Computed values

We ran r²SCAN on an N vacancy near the interface of SiO2 on Si3N4 (0.7 Å into the amorphous Si3N4 from interface 1) (remark: one site in one model; shallow levels aren't counted; the defect moves or rebonds away from this site) and found that its thermodynamically stable charge state with EF at the valence band maximum of amorphous Si3N4 is 1 e and its stable charge state with the Fermi level at the conduction band minimum of a-Si3N4 is -1 e.